Computed values

Task: estimate the ωB97M-V//r2SCAN+rVV10 result for CF2 adsorbed on hydroxylated monoclinic HfO2(-111), with 2.3 terminal OH and 2.3 bridging OH per nm² (coverage 0.76 per nm², reacted: split into CHF (with H from the surface, on O) and F (on Hf), 1 C-F bond opened) (remark: not checked against measurements; other products may be lower).
Answer: reactive adsorption energy from the gas (negative if exothermic) -2.65 eV

Q: What does RPBE-D3//r2SCAN+rVV10 give for Cl2 adsorbed on bare Ge(100), with buckled dimers (p(2×2)) (coverage 0.78 per nm², reacted: split into 2 × Cl (on Ge), 1 Cl-Cl bond opened) (remark: the same calculation in r2SCAN+rVV10 missed its lab check)?
A: The reactive adsorption energy from the gas (negative if exothermic) is -4.02 eV.

Task: estimate the r2SCAN+rVV10 result for adsorbed SF4 on unpassivated Si(100) with a p(2×2) buckled-dimer reconstruction (coverage 0.85 per nm², reacted: split into SF (on Si) and 3 × F (on Si), 3 S-F bonds opened) (remark: this method missed its lab check; other products may be lower).
Answer: reactive adsorption energy from the gas (negative if exothermic) -8.70 eV

Q: What does RPBE-D3//r2SCAN+rVV10 give for GaMe3 adsorbed on bare Si0.5Ge0.5(100), with buckled dimers (p(2×2)) (coverage 0.82 per nm², reacted: split into GaC2H6 (on Ge) and CH3 (on Si), 1 Ga-C bond opened) (remark: the same calculation in r2SCAN+rVV10 missed its lab check; one random arrangement of the alloy)?
A: The reactive adsorption energy from the gas (negative if exothermic) is -2.13 eV.

Q: What does HSE06-D3//r2SCAN+rVV10 give for ClF3 adsorption on AlN(0001) covered by NH2 on 0.75 and NH3 on 0.25 of the top Al atoms (coverage 1.00 per nm², reacted: split into F2Cl (unbound) and F (on H), 1 Cl-F bond opened) (remark: not checked against measurements; the slab has an unscreened polarization field; other products may be lower)?
A: The reactive adsorption energy from the gas (negative if exothermic) is -3.67 eV.

Q: What does rev-vdW-DF2//r2SCAN+rVV10 give for NF3 on an initially clean, non-crystalline InGaZnO4 surface (coverage 0.86 per nm², reacted: split into NO (with O from the surface, on O), F (on In and Zn) and 2 × F (on Ga), 3 F-N bonds opened) (remark: not checked against measurements; one small patch, and a learned potential made the glass; other products may be lower)?
A: The reactive adsorption energy from the gas (negative if exothermic) is -5.47 eV.

Q: What does r2SCAN+rVV10 give for ZnEt2 adsorbed on bare Pd(111) (coverage 0.95 per nm², reacted: split into ZnC2H5 (on Pd) and C2H5 (on Pd), 1 Zn-C bond opened) (remark: this method missed its lab check)?
A: The reactive adsorption energy from the gas (negative if exothermic) is -2.80 eV.

Q: What does RPBE-D3//r2SCAN+rVV10 give for adsorbed BCl3 on a dried amorphous SiO2 surface having strained, exposed Si atoms and 1.4 free OH groups per nm² (coverage 0.69 per nm², reacted: split into BCl2 (on O) and Cl (on Si), 1 B-Cl bond opened) (remark: the same calculation in r2SCAN+rVV10 missed its lab check; one small patch, and a learned potential made the glass; the surface is metastable, as it has a lower form; other products may be lower)?
A: The reactive adsorption energy from the gas (negative if exothermic) is -3.14 eV.

Task: estimate the ωB97M-V//r2SCAN+rVV10 result for ZnEt2 adsorbed on amorphous Al2O3 with 7.2 OH per nm² (coverage 0.45 per nm², reacted: split into ZnC2H5 (on O) and C2H5 (on Al), 1 Zn-C bond opened) (remark: not checked against measurements; one small patch, and a learned potential made the glass; the surface is metastable, as it has a lower form; other products may be lower).
Answer: reactive adsorption energy from the gas (negative if exothermic) -1.50 eV

Task: estimate the HSE06-D3//r2SCAN+rVV10 result for NF3 precursor or reactant on an unpassivated β-Ga2O3(010) surface (coverage 0.73 per nm², reacted: split into NO (with O from the surface, unbound) and 3 × F (on Ga), 3 F-N bonds opened) (remark: not checked against measurements; the surface is metastable, as it has a lower form; other products may be lower).
Answer: reactive adsorption energy from the gas (negative if exothermic) -7.25 eV

Q: What does vdW-DF2 give for SiCl4 adsorbed on bare W(110) (coverage 0.88 per nm², reacted: split into SiCl (on W) and 3 × Cl (on W), 3 Si-Cl bonds opened) (remark: the same calculation in r2SCAN+rVV10 missed its lab check; other products may be lower)?
A: The reactive adsorption energy from the gas (negative if exothermic) is -3.92 eV.

Q: What does rev-vdW-DF2 give for PCl3 on Ru(0001) with one hcp-hollow O per four surface Ru atoms in a (2×2) arrangement (coverage 0.99 per nm², reacted: split into PCl (on O and Ru) and 2 × Cl (on Ru), 2 P-Cl bonds opened) (remark: not checked against measurements; other products may be lower)?
A: The reactive adsorption energy from the gas (negative if exothermic) is -3.77 eV.